DFT results

Task: estimate the r²SCAN result for Pd<sub>2</sub>CuZn<sub>8</sub> (space group P-1, triclinic).
Answer: average Pd Bader charge -0.68 e, average Cu Bader charge -0.11 e and average Zn Bader charge 0.18 e